Simulation summary

LAK with a full core hole on r²SCAN geometries run on InGaZnO4 in a low-density amorphous state at 5.53 g/cm³, O atom (of a hydroxyl; neighbours Zn at 1.87 Å (which has 4 O), Zn at 1.93 Å (4 O); H at 0.989 Å; 0.99 Å from the defect) at interstitial H (charge +1; as a hydroxyl; nearest metals Zn at 2.4 Å, Zn at 2.5 Å, Zn at 2.7 Å, In at 3.1 Å and Ga at 3.4 Å) (remark: such values missed their lab check; a learned potential made the glass; includes a lasting rearrangement of the glass) finished: O K-edge XANES onset shift (same atom, with defect minus without) = 1.58 eV, O K-edge absorption centroid shift relative to the same atom without the defect = 1.14 eV